DFT results

Crystal & Symmetry & Theory & Remark & Formation energy [eV/atom] & measured \\
\hline
trigonal InAgI$_{4}$ & P$\bar{3}$m1, No. 164 & PBE+D3(BJ) & - & -0.55 & - \\
Ti3Ta3Al2C4 & P3m1 & SevenNet-l3i5 (machine-learned potential) & - & -0.75 & - \\
tetragonal ZnCuO$_{2}$ & P$\bar{4}$m2, No. 115 & PBE+D3(BJ) & doubtful: it includes the strain energy of another functional's geometry & -0.86 & - \\
rhombohedral HgBaF$_{2}$Cl$_{2}$ & R$\bar{3}$m, No. 166 & PET-MAD-S 1.6+D3(BJ) (machine-learned potential) & - & -2.19 & - \\
orthorhombic TiNbO$_{4}$ & Pmn2$_{1}$, No. 31 & PBEsol & - & -2.88 & - \\
trigonal Cu$_{2}$NiCo & P3m1, No. 156 & r2SCAN & doubtful: it includes the strain energy of another functional's geometry & 0.03 & - \\
WC-type NbN & - & revPBE & - & -1.22 & NbN (hexagonal): formation enthalpy = -55.9 kcal/mol (298 K) \\
trigonal ordered In$_{0.5}$Ga$_{0.5}$Se & P3m1, No. 156 & PET-OMat-S+D3(BJ) (machine-learned potential) & - & -0.50 & - \\